## In28.1Zn5.2Ge4.4Al2.4O59.8 glass
r2SCAN results
remark: a learned potential made the glass
static dielectric constant ε_0: 14.9

## germanium-tellurium-selenium glass (22 at.% Ge, 59 at.% Te and 19 at.% Se)
r²SCAN with HSE06's shift results
remark: a learned potential made the glass
index of refraction at 1550 nm: 3.749

## In34.4Sn4.7O60.9 glass
r²SCAN+rVV10 results
remark: a learned potential made the glass
mass density: 6.798 g/cm³
modulus of elasticity: 108 GPa
mean number of nearest neighbours around a cation: 5.66
average distance between bonded atoms: 2.148 angstrom
formation energy E_f: -1.78 eV atom⁻¹

## amorphous Hf57Ti43 oxide
r2SCAN results
remark: a learned potential made the glass
static dielectric constant ε_0: 24.4

## Zn29.2In7.2W5.9O57.7 glass
r2SCAN results
remark: a learned potential made the glass
static dielectric constant ε_0: 15.5

## amorphous As48Se52
a learned potential results
mass density: 4.258 g/cm³
number density: 33.29 atoms/nm³
⟨CN⟩: 2.49

## amorphous Hf37Ta31Al25Zr7 oxide
r2SCAN results
remark: a learned potential made the glass
static dielectric constant ε_0: 15.8

## amorphous N43Si31H26 at 2.112 g/cm³
r²SCAN with HSE06's shift results
remark: a learned potential made the glass; this method failed a lab check: refractive index
index of refraction at 633 nm: 1.897

## Si26.7Al14.4O27.1N31.8 glass
r²SCAN with HSE06's shift results
remark: a learned potential made the glass
calculated Tauc optical gap: 5.09 eV
index of refraction at 633 nm: 1.836

## Si17.9B14.7Zr3.2O64.2 glass
r²SCAN with HSE06's shift results
remark: a learned potential made the glass
calculated Tauc optical gap: 6.69 eV
index of refraction at 633 nm: 1.525

## Sn20.8In15.1O64.2 glass
r2SCAN results
remark: a learned potential made the glass
static dielectric constant ε_0: 14.3

## amorphous Al71Si18K11 oxide
r2SCAN results
remark: a learned potential made the glass
static dielectric constant ε_0: 6.95

## amorphous Si52Al37Mg11 oxide
r2SCAN results
remark: a learned potential made the glass
static dielectric constant ε_0: 6.01

## germanium-tellurium-selenium glass (37 at.% Ge, 13 at.% Te and 50 at.% Se)
r²SCAN+rVV10 results
remark: a learned potential made the glass
mass density: 4.571 g/cm³
modulus of elasticity: 20.2 GPa
CN_avg: 2.72
average distance between bonded atoms: 2.452 angstrom
formation energy E_f: -0.141 eV atom⁻¹

## arsenic-antimony-selenium glass (24 at.% As, 7 at.% Sb and 69 at.% Se)
r2SCAN results
remark: a learned potential made the glass
static dielectric constant ε_0: 13.8

## germanium-tellurium-sulfur glass (19 at.% Ge, 17 at.% Te and 64 at.% S)
r²SCAN+rVV10 results
remark: a learned potential made the glass
mass density: 3.183 g/cm³
modulus of elasticity: 13.4 GPa
CN_avg: 2.42
average distance between bonded atoms: 2.293 angstrom
formation energy E_f: -0.111 eV atom⁻¹

## Zn25.2In17.6Ga2.3O55 glass
r²SCAN+rVV10 results
remark: a learned potential made the glass
mass density: 6.271 g/cm³
modulus of elasticity: 109 GPa
mean number of nearest neighbours around a cation: 4.77
average distance between bonded atoms: 2.064 angstrom
formation energy E_f: -1.67 eV atom⁻¹

## germanium-tellurium-selenium glass (22 at.% Ge, 33.5 at.% Te and 44.5 at.% Se)
HSE06 results
remark: a learned potential made the glass
calculated band gap (tail states excluded): 1.83 eV

## Ta22.7Zn10.2O67.1 glass
r²SCAN with HSE06's shift results
remark: a learned potential made the glass
calculated Tauc optical gap: 4.70 eV
index of refraction at 633 nm: 2.084

## germanium-arsenic-selenium-sulfur glass (23 at.% Ge, 7 at.% As, 39 at.% Se and 31 at.% S)
r²SCAN with HSE06's shift results
remark: a learned potential made the glass
index of refraction at 1550 nm: 2.317

## amorphous Ge40As22Se38
r²SCAN+rVV10 results
remark: a learned potential made the glass
mass density: 4.811 g/cm³
modulus of elasticity: 33.6 GPa
CN_avg: 3.03
average distance between bonded atoms: 2.464 angstrom
formation energy E_f: -0.0620 eV atom⁻¹

## amorphous Ge13Sb8Se59Te20
r²SCAN with HSE06's shift results
remark: a learned potential made the glass
index of refraction at 1550 nm: 3.068

## amorphous Si40Hf35Zr25 oxide
r²SCAN with HSE06's shift results
remark: a learned potential made the glass
calculated Tauc optical gap: 5.61 eV
index of refraction at 633 nm: 1.858

## glassy cobalt-tantalum-hafnium (67 at.% Co, 20 at.% Ta and 13 at.% Hf)
r2SCAN results
remark: a learned potential made the glass
mass density: 12.24 g/cm³
CN_avg: 12.4
average distance between bonded atoms: 2.674 angstrom
formation energy E_f: -0.0287 eV atom⁻¹